Computed values

Within PBEsol+DMFT, the (010) surface plane of Zn2NiPd3 (Cmmm) (6.3 Å thin film) is found to have a largest screened d-shell local moment in the paramagnetic phase of 0.875 μ_B and a maximum short-time (τ = 0) d-shell moment of 1.022 μ_B.
Within PBEsol+DMFT, a (0001) film of Mn2Bi3 (about 9 Å thick, with Cr for the outermost Mn) is found to have a largest screened d-shell local moment in the paramagnetic phase of 4.668 μ_B and a maximum short-time (τ = 0) d-shell moment of 4.708 μ_B.
Within PBEsol+DMFT, In2ZnNiRh4 (P4/mmm) is found to have a largest screened d-shell local moment in the paramagnetic phase of 0.774 μ_B and a maximum short-time (τ = 0) d-shell moment of 1.151 μ_B.
The (10-10) surface plane of Ga2ZnRuSc4 (R-3m) (4.0 Å thin film) was studied in PBEsol+DMFT, where its largest screened d-shell local moment in the paramagnetic phase equals 0.085 μ_B, its maximum short-time (τ = 0) d-shell moment equals 1.487 μ_B and its quasiparticle mass enhancement equals 1.015.
Al substituting for Nb in NbIr (P4/mmm) (12.5% Al) was studied in PBEsol+DMFT, where its largest screened d-shell local moment in the paramagnetic phase equals 0.075 μ_B and its maximum short-time (τ = 0) d-shell moment equals 1.713 μ_B.
Within PBEsol+DMFT, Zn substituting for Cu in ZrRhCuSi2 (I-4m2) (1 in 5) is found to have a largest screened d-shell local moment in the paramagnetic phase of 0.052 μ_B and a maximum short-time (τ = 0) d-shell moment of 1.131 μ_B.
Within PBEsol+DMFT, MnLiAsO5 (P-1) is found to have a largest screened d-shell local moment in the paramagnetic phase of 2.916 μ_B and a maximum short-time (τ = 0) d-shell moment of 3.112 μ_B.
Within PBEsol+DMFT, Fe4Ti3ZrH4 (Fmm2) is found to have a largest screened d-shell local moment in the paramagnetic phase of 0.387 μ_B, a maximum short-time (τ = 0) d-shell moment of 1.739 μ_B and a quasiparticle mass enhancement of 1.495.